| crystal | space group | case | functional | remark | formation energy (EF = Eg/2) [eV] |
|---|---|---|---|---|---|
| K₂HfH₆ | P6̄2m | vacancy on the hafnium sublattice (V_Hf), in equilibrium with the competing phases the host would decompose into | r2SCAN with HSE06 band edges | - | 4.61 |
| AgCu₂TaSe₄ | P4̄2m | selenium self-interstitial (Seᵢ), in the growth limit that most favours this defect | r2SCAN+rVV10 with HSE06 band edges | - | 1.50 |
| LaSb3Te6 | P21/m | Sn on Sb's site, site 2e at 0.61 0.25 0.14, in the growth that favours it most | r2SCAN+rVV10 with HSE06 band edges | - | 0.05 |
| Al2BiSb | I-42d, No. 122 | Bi on the Al site, in the growth that favours it most | r2SCAN+rVV10 with HSE06 band edges | further charges may be stable | 1.47 |